{"compound": "AuS", "space_group": "I4₁/a", "method": "r2SCAN+rVV10", "incompressibility [GPa]": 66}
{"compound": "Cu₃ScIn₂O₆", "space_group": "P6₃/mcm", "method": "r2SCAN+U", "incompressibility [GPa]": 140}